compound  case  functional  remark  result
β-Si3N4(0001) with 6.0 OH/nm² and 6.0 NH/nm²  reaction N-H* + Hf(NMe2)4 → N-Hf(NMe2)3* + HNMe2 (Hf(NMe2)4 = tetrakis(dimethylamido)hafnium) at a full inhibitor layer of (dimethylamino)trimethylsilane (bound by SiMe3(NMe2) + H* → SiC3H9* + C2H7N; 2.0 per nm²), 1.50 nm² cell  rev-vdW-DF2//r2SCAN+rVV10  not checked against measurements; from a constrained structure, not a true saddle; the slab has a lower form  transition-state energy (relative to the separated reactants) 5.61 eV; activation barrier (from the adsorbed state) 6.07 eV; shift of the transition-state energy by the inhibitor (inhibited less uninhibited surface, each at its best site) 5.76 eV
a-SiO2 with an OH site density of 4.1 sites/nm²  reaction [C5H9O2]* + Hf(NMe2)4 → NMe2* + [C5H9O2]Hf(NMe2)3 (Hf(NMe2)4 = tetrakis(dimethylamido)hafnium) at a full inhibitor layer of pivalic acid (bound by tBuCOOH + OH* → C5H9O2* + H2O; 2.8 per nm²), 1.45 nm² cell  ωB97M-V//r2SCAN+rVV10  not checked against measurements; an unconfirmed saddle; one patch of a glass that a learned potential made; the slab has a lower form  transition-state energy (relative to the separated reactants) 0.49 eV; activation barrier (from the adsorbed state) 1.33 eV
a-Al2O3 with an OH site density of 7.2 sites/nm²  reaction OH* + triazole → C2H2N3* + H2O (triazole = 1,2,4-triazole), 1.11 nm² cell  r2SCAN+rVV10  this method missed its lab check on barriers; a lower path may exist; one patch of a glass that a learned potential made; other bonds change too; the slab has a lower form  transition-state energy (relative to the separated reactants) -0.54 eV
Ru(0001) (clean surface)  reaction [C4H9S]* + Ru(cymene)(chd) → [C4H9S]Ru(cymene)* + chd (Ru(cymene)(chd) = (1,3-cyclohexadiene)(p-cymene)ruthenium) at a full inhibitor layer of butanethiol (bound by BuSH → C4H9S* + ½ H2; 5.7 per nm²), 1.57 nm² cell  optB88-vdW//r2SCAN+rVV10  not checked against measurements; from a constrained structure, not a true saddle  transition-state energy (relative to the separated reactants) 7.35 eV; activation barrier (from the adsorbed state) 8.24 eV
W(110) (clean surface)  reaction Hf(NMe2)4 → C8H23HfN4* + H* (by C-H scission; Hf(NMe2)4 = tetrakis(dimethylamido)hafnium) at a full inhibitor layer of trimethylamine (bound by NMe3 → C3H8N* + ½ H2; 3.4 per nm²), 1.48 nm² cell  r2SCAN+rVV10  not checked against measurements; an unconfirmed saddle; the inhibitors move aside, over an unknown barrier  transition-state energy (relative to the separated reactants) 0.23 eV; activation barrier (from the adsorbed state) 0.99 eV; shift of the transition-state energy by the inhibitor (inhibited less uninhibited surface, each at its best site) 3.85 eV